amorphous form of InGaZnO4, Zn atom (bonded to 4 O; 2.48 Å from the defect) at interstitial H (charge +1; as a hydroxyl; nearest metals Ga at 2.4 Å, Zn at 2.5 Å, In at 2.7 Å, Ga at 2.8 Å and In at 3.1 Å)
functional: r²SCAN
remark: not checked against measurements; a learned potential made the glass; without the cell's charged background, about 0.2 eV higher per unit of positive charge; with the core hole its sign may differ
ΔEB(Zn 1s, initial state) with respect to the pristine-film Zn average: 0.07 eV
initial-state ΔBE(Zn 1s) vs. the same atom without the defect: 0.17 eV